First-principles data

α-cristobalite SiO2(101) surface with 4.9 NH2/nm², band of the wag of NH2 bonded to Si (mixed with the Si-N stretch of NH2 bonded to Si; 2 modes per cell) at the reacting site after the step N-H* + HfCl4 → N-HfCl3* + HCl, 1.6 nm² surface cell / DFT-PBEsol (remark: such values missed their lab check in r2SCAN+rVV10; one of several forms of this termination; the product may have lower forms; less sure, as it couples to atoms that were held) / harmonic vibrational frequency (intensity-weighted average): 611 cm^-1
otherwise H-covered Si(110), band of the bend of SiH bonded to three Si (6 modes per cell) at the reacting site before the step SiHCl3(g) → SiHCl2* + Cl* (at two bonded surface atoms (bare Si and bare Si)), 1.3 nm² cell / DFT-PBEsol / harmonic vibrational frequency (intensity-weighted average): 585 cm^-1